Simulation summary

compound, space group, method, result, observed
orthorhombic InPtRh, No. 62, DFT-PBE, enthalpy of formation -0.30 eV/atom, -
cubic InCu2Ca, No. 225, DFT-r2SCAN, enthalpy of formation -0.14 eV/atom, -
CsTlO2, I-42d, DFT-HSE06, calculated electronic band gap 1.81 eV, -
triclinic Fe2Na3O5, No. 1, DFT-r2SCAN, enthalpy of formation -1.65 eV/atom, -
trigonal Sn2MnNaS6, No. 149, DFT-PBE, density ρ 3.49 g/cm³; decomposition energy (negative if stable) -9 meV/atom; crystal binding energy relative to isolated atoms 3.57 eV/atom; density of states at the Fermi level 0.15 per eV per atom, -
CaAl2Si2-type Mg2BaAs2, -, HSEsol, enthalpy of formation -1.11 eV/atom, -
trigonal Bi3Na2CsF12, No. 143, DFT-PBE, cell volume per atom 15.9 A^3/atom, -
rock-salt rubidium fluoride, -, DFT-r2SCAN, shear modulus 14 GPa; Young's modulus (Y) 37 GPa, "shear modulus = 13 GPa (rocksalt), Young's modulus = 33.35 GPa (NaCl structure, polycrystal, 298 K, Voigt-Reuss-Hill average of single-crystal constants, from single-crystal elastic constants)"